| formula | symmetry | case | theory | remark | result |
|---|---|---|---|---|---|
| ScCo | Pm$\bar{3}$m | - | PBEsol+DMFT | - | largest local d moment surviving at long times in the paramagnet 0.179 μB; max. instantaneous d moment 1.354 μB |
| Nb$_{3}$Mo$_{2}$CrC$_{4}$N$_{2}$ | C2/m | - | PBEsol+DMFT | not the ground state | largest local d moment surviving at long times in the paramagnet 0.781 μB; max. instantaneous d moment 2.044 μB; effective mass enhancement 1.414 |
| ZrMoN | P4/nmm | - | PBEsol+DMFT | - | largest local d moment surviving at long times in the paramagnet 0.016 μB; max. instantaneous d moment 1.738 μB; effective mass enhancement 1.076 |
| Co2HfSi2 | I4/mmm | - | PBEsol+DMFT | - | largest local d moment surviving at long times in the paramagnet 0.123 μB; max. instantaneous d moment 1.347 μB |
| Mn$_{6}$CoPt | P4/mmm | - | PBEsol+DMFT | - | largest local d moment surviving at long times in the paramagnet 1.965 μB; max. instantaneous d moment 2.728 μB |
| Hf2ZrNi | P4/mmm | (110) surface, 4.5 Å film | PBEsol+DMFT | - | largest local d moment surviving at long times in the paramagnet 0.049 μB; max. instantaneous d moment 1.059 μB; effective mass enhancement 1.043 |
| ZrTiAg | P4/nmm | - | PBEsol+DMFT | - | largest local d moment surviving at long times in the paramagnet 0.188 μB; max. instantaneous d moment 1.662 μB; effective mass enhancement 1.120 |
| Mg$_{2}$TiIn$_{3}$S$_{8}$ | R$\bar{3}$m | - | PBEsol+DMFT | - | largest local d moment surviving at long times in the paramagnet 0.967 μB; max. instantaneous d moment 1.490 μB |